Simulation summary

Task: estimate the r²SCAN result for tetragonal Ca₃AsClBr₂ (space group P4/mmm).
Answer: unit-cell parameter a 5.828 angstrom and c 5.939 angstrom

Task: estimate the PBEsol result for monoclinic CaNb₃O₈ (space group Cm).
Answer: unit-cell parameter a 13.15 angstrom, unit-cell parameter b 3.897 angstrom and c 6.910 angstrom

Task: estimate the HSE06 result for a Nb substitutional on Hf (6-fold site) in monoclinic Ca₄Hf₄O₁₁ (space group Pm) (1-in-8 replacement).
Answer: unit-cell parameter a 5.585 angstrom, unit-cell parameter b 7.968 angstrom, c 5.704 angstrom, mean dopant–neighbour distance over the 6 closest atoms 2.055 angstrom and relative change in volume per atom -0.530 %

Task: estimate the r²SCAN result for rhombohedral V₃FeGaSe₈ (space group R3m).
Answer: unit-cell parameter a 7.221 angstrom and c 17.74 angstrom